Calculated properties

## ε-GaSe(0001) on top of MgSe₂(100)
r2SCAN+rVV10 with HSE06 band edges results
valence-band offset (GaSe minus MgSe₂): 0.38 eV
conduction-band offset (GaSe minus MgSe₂): -0.51 eV

## PdAs₂(100)/cubic GeTe(100) stack
r2SCAN+rVV10 results
shortest distance across the interface: 2.52 Å
interface dipole: 0.69 eV